First-principles data

1. a-SiO2, reaction Si-O + NH3 → Si-NH2 + H-O of one molecule with one Si-O bond, post-reaction structure for a 1.63 Å scissile bond chosen as representative, where the attacked silicon had 4 O ligands and the leaving oxygen bound 2 Si at 126° to the bond: r2SCAN+rVV10 (remark: a learned potential made the glass) Bader charge on the attacked Si atom 3.23 e, q_Bader(leaving O) -1.50 e, Bader charge of the nitrogen from the molecule -1.64 e, net Bader charge on the transferring H 0.65 e